Computed values

amorphous WO3, reaction W-O + H2S → W-SH + H-O of one molecule with one W-O bond, at one 2.02 Å bond picked as typical, with the attacked W bonded to 5 O, and the leaving O to 2 W at an angle of 170° to the bond, with the molecule beside it, before it reacts by r2SCAN+rVV10 (remark: a learned potential made the glass; other bonds change too; its cells are open ones, with large voids) => Bader charge of the attacked W 2.88 e, Bader charge of the leaving O -1.02 e, Bader charge of the molecule's S 0.06 e, Bader charge of the transferred H 0.05 e